Calculations on thermal ALD of NiSi on Ni/Si-terminated NiSi(111) using Ni(CH₂CHCH₂)₂ and then SiH₂I₂ (doses: 10 Pa for 2 s then 100 Pa for 10 s, with 5 s purges) with a mean-field microkinetic model on RPBE//rev-vdW-DF2 (worse than guessing on published processes) (remark: this model missed its lab check; growth from the precursor alone may be false; the model has no sink for the precursor's carbon, so any that stays limits growth; some by-products' volatility is assumed; no growth of NiSi, with solid C favoured; that may be false, as this functional puts deposition too far uphill) yield a net Ni atom uptake per ALD cycle at 200 °C of 0.00 atoms/nm² and a net Si atom uptake per ALD cycle at 200 °C of 0.00 atoms/nm².

Calculations on thermal ALD of Ni2Si on Ni-terminated δ-Ni2Si(100) (axes b < a < c) from Ni(EtCp)2, then SiH3N(CH3)2 (doses: 10 Pa for 2 s then 100 Pa for 10 s, with 5 s purges) with a mean-field microkinetic model on RPBE//rev-vdW-DF2 (worse than guessing on published processes) (remark: this model missed its lab check; growth from the precursor alone may be false; the model has no sink for the precursor's carbon, so any that stays limits growth; saturation is unsure, as dense layers rebuild the surface; no growth of Ni2Si; that may be false, as this functional puts deposition too far uphill) yield a net Ni atom uptake per ALD cycle at 100 °C of 0.00 atoms/nm², a net Si atom uptake per ALD cycle at 100 °C of 0.00 atoms/nm², a net Ni atom uptake per ALD cycle at 200 °C of 0.00 atoms/nm², a net Si atom uptake per ALD cycle at 200 °C of 0.00 atoms/nm², a net Ni atom uptake per ALD cycle at 300 °C of 0.00 atoms/nm² and a net Si atom uptake per ALD cycle at 300 °C of 0.00 atoms/nm².

With a mean-field microkinetic model on r²SCAN+rVV10//rev-vdW-DF2 (worse than guessing on published processes), we obtain for thermal ALD of NiSi2 on Si-terminated NiSi2(111) from Ni(tmeda)Cl2, then SiCl4, then H2 (doses: 10 Pa for 2 s then 100 Pa for 10 s then 100 Pa for 10 s, with 5 s purges, tmeda: tetramethylethylenediamine) (remark: this model missed its lab check; growth from the precursor alone may be false; the model has no sink for the precursor's carbon, so any that stays limits growth; some by-products' volatility is assumed; the precursor may be bound too weakly, as this method favours another spin; saturation is unsure, as dense layers rebuild the surface; no growth of NiSi2; that may be false, as this functional puts deposition too far uphill; not yet steady) a net Ni atom uptake per ALD cycle at 100 °C of 0.00 atoms/nm² and a net Si atom uptake per ALD cycle at 100 °C of 0.00 atoms/nm².